When FrLi(NH2)2 (P6222) is calculated with DFT-r2SCAN, the E_above_hull is 0.0 meV per atom, the density is 4.33 g/cm3 and the formation energy E$_f$ calculated with spin–orbit coupling (SOC) is -0.488 eV/atom.